Computed values

scheelite-type O4RbRe; r2SCAN+rVV10; net magnetization 0.00 μB per atom
monoclinic Ca2Ir2Si (C2/c); r2SCAN+rVV10; net magnetization 0.00 μB per atom
tetragonal Ag8Al4Sr (I4/mmm); r²SCAN; net magnetization 0.00 μB per atom
tetragonal PbTl (P4/mmm); r²SCAN; net magnetization 0.00 μB per atom
rhombohedral Bi3Sb (R3m); vdW-DF-cx; net magnetization 0.00 μB per atom
orthorhombic Cu4Ge4Sc3 (Immm); GGA-PBEsol; net magnetization 0.00 μB per atom
Fe7Al3 (C2/m); r²SCAN; net magnetization 1.72 μB per atom
rhombohedral O12Sm6W (R-3); r²SCAN (remark: 4f moments left out); net magnetization 0.00 μB per atom